formula; case; functional; remark; F 1s core ionization energy (relative to the vacuum level of the surface with no adsorbate, calibrated using one experimental peak) [eV]
surface-fluorinated monoclinic HfO2(001) bearing 7.6 bridging fluorine atoms per square nanometer; "F atom (in ClF2; bonded to Cl; F-Cl 1.71 Å) of reacted ClF3 (split into ClF2 (on O) and F (on Hf)), surface concentration Γ = 0.95 nm⁻²"; PBEsol ΔSCF on r2SCAN+rVV10 geometries; "its lab check passed, but had no case like this; one of several forms of this termination; the surface is metastable, as it has a lower form; other products may be lower"; 690.43